With r2SCAN+rVV10, we obtain for Si0.5Ge0.5(100)-(2×1) with one H per dimer atom, after Cl substitution of 3.3 H per nm² (cell area 1.23 nm²) (remark: one random arrangement of the alloy) a back bonds broken per computational cell of 0.0.
With transition-state theory with Eckart tunneling on ωB97M-V//ωB97X-D3(BJ), we obtain for the gas-phase abstraction Ru(cymene)(tmm) + CH3 → Ru(cyclo[C(C(CH3)2)CHCHC(CH3)CHCH])(tmm) + CH4 (cymene: p-cymene, tmm: trimethylenemethane) (remark: not checked against measurements) a base-10 logarithm of the limiting high-pressure rate constant k∞ in cm³ molecule⁻¹ s⁻¹ at 100 °C of -17.6, a base-10 logarithm of the limiting high-pressure rate constant k∞ in cm³ molecule⁻¹ s⁻¹ at 200 °C of -16.8, a base-10 logarithm of the limiting high-pressure rate constant k∞ in cm³ molecule⁻¹ s⁻¹ at 300 °C of -16.2 and a base-10 logarithm of the limiting high-pressure rate constant k∞ in cm³ molecule⁻¹ s⁻¹ at 400 °C of -15.7.